Q: What does PBE+D3(BJ) give for Cd2Sb2Te5 [P-3m1, #164] (+0.75% axial strain in the [11-20] direction)?
A: The cell length a is 4.280 Å, the ρ is 6.946 g/cm^3, the mean nearest-neighbor separation is 2.994 Å, the minimum first-shell coordination distance d_min of Cd is 2.991 Å and the distance from Cd to its farthest first-shell neighbor is 3.015 Å.